monoclinic Hf3Be2B4 [C2/m] was studied in r2SCAN meta-GGA, where its net magnetization equals 0.00 Bohr magnetons per atom.